First-principles data

formula & symmetry & case & theory & remark & principal ²⁷Al hyperfine value (smallest in size) [MHz] & principal ²⁷Al hyperfine value (middle in size) [MHz] & principal ²⁷Al hyperfine value (largest in size) [MHz] \\
\hline
α-Al2O3 & R-3c & complex formed by Zr substituting for Al and H in an interstitial position (Zr_Al–H_i), charge +1, spin 1/2, about C1 symmetry, nucleus: Al with 6 O at 1.88 to 1.94 Å and 1 H at 1.95 Å, 1.95 Å from the atom with the most spin & DFT-HSE06 & this charge is never the stable one; the isotropic part lacks core polarization & -12.8 & -14.8 & -15.0 \\
wurtzite AlN & - & complex formed by O substituting for N and Si substituting for Al (O_N–Si_Al), charge +1, spin 1/2, about Cs symmetry, nucleus: Al with 4 N at 1.88 to 1.91 Å, 2.99 Å from the atom with the most spin, mean of 2 alike & DFT-HSE06 & this charge is never the stable one; the isotropic part lacks core polarization & 4.12 & 4.79 & 7.85 \\